| Compound | System | Theory | Remark | log10 of the net turnover frequency in s⁻¹ at 150 °C, neglecting competing reactions | log10 of the net turnover frequency in s⁻¹ at 250 °C, neglecting competing reactions | log10 of the net turnover frequency in s⁻¹ at 350 °C, neglecting competing reactions |
|---|---|---|---|---|---|---|
| amorphous HfO2 with 6.7×10¹⁴ OH/cm² | reaction [C2H3O2]* + HfCpCl3 → Cl* + [C2H3O2]Hf(C5H5)Cl2* (HfCpCl3 = trichloro(cyclopentadienyl)hafnium) at a full inhibitor layer of acetic acid (bound by AcOH + OH* → C2H3O2* + H2O; 6.7 per nm²), less one molecule per cell,, 1.19 nm² cell, gas at 10 Pa | transition-state theory on ωB97M-V//r2SCAN+rVV10 | not checked against measurements; an unconfirmed saddle; one patch of a glass that a learned potential made; other bonds change too; the product can fall back, so it assumes a further step that takes 1 s; with estimated vibrations | -9.8 | -9.7 | -10.5 |